According to revPBE, Pb2SSe (space group P4/mmm) has a volume of 29.7 A^3/atom.
According to GGA-PBE, CsRbFe4As4 (space group No. 12) (FM) has a net magnetic moment μ of 0.30 μB per atom.
According to GGA-PBE, In2Al2P3Sb (space group No. 35) has a formation enthalpy of -0.33 eV atom⁻¹.
At the r²SCAN level, half-Heusler TiPtGe (space group F-43m) (+0.5% biaxial strain in the (111) plane) shows a lowest zone-centre optic mode frequency (negative when imaginary) of 193.6 1/cm.